Simulation summary

According to GGA-PBEsol, the (100) surface plane of ZrCuSiAs (P4/nmm) (7.3 Å thin film) has a nearest-neighbor distance averaged over all atoms of 2.481 angstrom, a slab thickness between the outermost nuclei of 5.965 angstrom and a shortest interatomic distance of 2.370 angstrom.